Formula & Symmetry & Case & Theory & Remark & Result \\
\hline
Hg2Ge2AsP3 & C2 & (100) surface plane, outermost layer HgGe, subsurface 2 P & DFT (r2SCAN) & - & workfunction 4.3 eV \\
AlMg2AgSe4 & I-42m & Ag antisite on the Mg site & r2SCAN+rVV10 with HSE06 band edges & - & charge-state transition level (1−/0) referenced to the VBM 1.00 eV; charge-state transition level (1−/0) under the CBM 1.91 eV \\
zincblende Si0.5Ge0.5 & - & interstitial O atom paired with a missing Si atom, ordered alloy & hybrid DFT (HSE06) & v_Si–O_i(0) can rearrange into a lower defect; v_Si–O_i(-1) can rearrange into a lower defect & charge-state transition level (1−/0) referenced to the VBM 0.51 eV; charge-state transition level (1−/0) under the CBM 0.59 eV \\
AlCd2AgTe4 & I-42m & Al antisite on the Cd site & hybrid DFT (HSE06) & - & charge-state transition level (0/1+) referenced to the VBM 1.81 eV; charge-state transition level (0/1+) under the CBM 0.02 eV \\
alpha-NaFeO2-type SrHfN2 & R-3m & N vacancy & r2SCAN with HSE06 band edges & further charges may be stable & no. of unpaired electrons for defect charge +3 0.00; no. of unpaired electrons for defect charge +2 1 \\
Sc2O3 & Ia-3 & vacancy-mediated Fe diffusion on the Sc sublattice, bixbyite, q=-3, unpaired electrons: 5 & DFT (r2SCAN) & - & 3D migration barrier 2.31 eV; highest TS energy among impurity hops 1.86 eV \\
Ti3FeS6 & P-31c & (11-20) surface plane, outermost layer S (out of 3 S), subsurface 2 S (out of 3 S), FeTi3, 3 S, 3 S and FeTi3 & DFT (r2SCAN) & - & site-projected magnetic moment of the outermost Fe atoms 3.03 Bohr magnetons \\
zincblende AlP & - & missing Al atom & r2SCAN with HSE06 band edges & further charges may be stable & PL FWHM (300 K, electron capture, initial charge 0) 0.34 eV \\